Sc2I3 in C2/m, Ti substituting for Sc (4-fold site), 8.33% Ti by r²SCAN+D3(BJ) → lattice constant a 18.30 Å, lattice constant b 3.851 Å, lattice constant c 10.36 Å, mean distance from the doped site to its 4 nearest neighbours 2.830 Å, change in volume per atom -1.003 %
Mg$_{3}$V$_{2}$O$_{8}$ in Cmce, gallium substitutional on magnesium (site 2 of 2), 1/6 substitution by r2SCAN → lattice constant a 6.001 Å, lattice constant b 11.43 Å, lattice constant c 8.285 Å, mean distance from the doped site to its 6 nearest neighbours 2.003 Å, change in volume per atom -0.658 %
ordered Ga$_{0.875}$Al$_{0.125}$Se in P3m1 by r²SCAN+D3(BJ) → lattice constant a 3.752 Å, lattice constant c 32.26 Å
ZrSe$_{2}$ in P6$_{3}$/mmc, antimony substitutional on selenium (site 2 of 2), 1/24 substitution by r²SCAN+D3(BJ) → lattice constant a 3.767 Å, lattice constant c 24.88 Å, mean distance from the doped site to its 3 nearest neighbours 2.851 Å, change in volume per atom 0.727 %
WMo$_{2}$Co$_{2}$ in I4mm by r2SCAN → lattice constant a 3.119 Å, lattice constant c 14.09 Å, density 11.96 g/cm³, mean distance to the nearest neighbour 2.573 Å, shortest distance between two atoms 2.524 Å
CaY$_{2}$Al$_{9}$ in R$\bar{3}$m by r2SCAN → lattice constant a 5.607 Å, lattice constant c 26.19 Å
HgZnSn$_{2}$Sb$_{4}$ in I$\bar{4}$, indium substitutional on tin (site 2 of 2), 1/8 substitution by r2SCAN → lattice constant a 6.410 Å, lattice constant c 12.89 Å, mean distance from the doped site to its 4 nearest neighbours 2.829 Å, change in volume per atom -0.345 %
SrPdP in P6$_{3}$/mmc, sulfur substitutional on phosphorus, 1/8 substitution by r2SCAN → lattice constant a 4.148 Å, lattice constant c 8.847 Å, mean distance from the doped site to its 3 nearest neighbours 2.438 Å, change in volume per atom -0.320 %
La$_{2}$AgBi in P4/mmm, copper substitutional on silver, 1/8 substitution by r2SCAN → lattice constant a 5.362 Å, lattice constant c 4.185 Å, mean distance from the doped site to its 14 nearest neighbours 3.603 Å, change in volume per atom -0.520 %
Fr4TeO5 in I4, Ta substituting for Te, 1 in 4 by HSE06 → lattice constant a 9.018 Å, lattice constant c 6.455 Å, mean distance from the doped site to its 5 nearest neighbours 1.932 Å, change in volume per atom 1.222 %
ordered In$_{0.25}$Al$_{0.75}$As in Pmm2, lead substitutional on indium, 1/4 substitution by r2SCAN → lattice constant a 4.090 Å, lattice constant b 8.224 Å, lattice constant c 5.816 Å, mean distance from the doped site to its 4 nearest neighbours 2.773 Å, change in volume per atom 1.339 %
CsPO$_{3}$ in Pnma by r2SCAN → lattice constant a 4.587 Å, lattice constant b 6.524 Å, lattice constant c 13.28 Å
ZrAuGe2 in P4/mmm, Pd substituting for Au, 1 in 8 by r2SCAN → lattice constant a 4.335 Å, lattice constant c 3.781 Å, mean distance from the doped site to its 12 nearest neighbours 2.888 Å, change in volume per atom -0.574 %
Pb$_{3}$SnTe$_{4}$ in R$\bar{3}$m, iodine substitutional on tellurium (next to 3 Pb and 3 Sn), 1/16 substitution by r2SCAN → lattice constant a 4.627 Å, mean distance from the doped site to its 6 nearest neighbours 3.383 Å, change in volume per atom 0.967 %
Cd$_{4}$Hg$_{2}$S$_{5}$Se in P3m1, bismuth substitutional on mercury (next to 1 S and 3 Se), 1/6 substitution by r2SCAN → lattice constant a 4.207 Å, lattice constant c 20.99 Å, mean distance from the doped site to its 4 nearest neighbours 2.806 Å, change in volume per atom 2.105 %
Cu$_{2}$InGaS$_{4}$ in I$\bar{4}$2m by r2SCAN → lattice constant a 5.427 Å, lattice constant c 10.77 Å
RuCoCuAl in F$\bar{4}$3m, nickel substitutional on ruthenium, 1/8 substitution by PBEsol → lattice constant a 5.766 Å, mean distance from the doped site to its 8 nearest neighbours 2.432 Å, change in volume per atom -0.942 %
Ti$_{2}$NbAl$_{3}$ in P$\bar{3}$m1 by PBEsol → lattice constant a 4.504 Å, lattice constant c 5.482 Å, density 4.648 g/cm³, mean distance to the nearest neighbour 2.664 Å, shortest distance between two atoms 2.626 Å
PbCd$_{2}$ZnSe$_{4}$ in Cm by HSE06 → lattice constant a 15.50 Å, lattice constant b 4.296 Å, lattice constant c 8.149 Å, density 5.781 g/cm³, mean distance to the nearest neighbour 2.593 Å, β of the conventional cell 120.6 °
Ti$_{2}$GeO$_{6}$ in P4$_{2}$/mnm, antimony substitutional on titanium, 1/8 substitution by r2SCAN → lattice constant a 4.544 Å, lattice constant c 8.870 Å, mean distance from the doped site to its 6 nearest neighbours 1.979 Å, change in volume per atom 1.162 %
Zr3Ni2Si4 in C2/m, Nb substituting for Zr (13-fold site), 1 in 9 by r2SCAN → lattice constant a 9.716 Å, lattice constant b 3.890 Å, lattice constant c 7.632 Å, mean distance from the doped site to its 13 nearest neighbours 2.837 Å, change in volume per atom -1.156 %
Ag$_{2}$GeTe$_{3}$ in Cc, niobium substitutional on germanium, 1/6 substitution by r2SCAN → lattice constant a 7.640 Å, lattice constant b 13.55 Å, lattice constant c 7.676 Å, mean distance from the doped site to its 4 nearest neighbours 2.661 Å, change in volume per atom 0.584 %
NiCu in R$\bar{3}$m, cobalt substitutional on nickel (next to 3 Cu and 9 Ni), 6.25% Co-doped by r2SCAN → lattice constant a 2.485 Å, lattice constant c 49.04 Å, mean distance from the doped site to its 12 nearest neighbours 2.484 Å, change in volume per atom 0.233 %
HfPdCu in P4/nmm by r2SCAN → lattice constant a 3.390 Å, lattice constant c 8.341 Å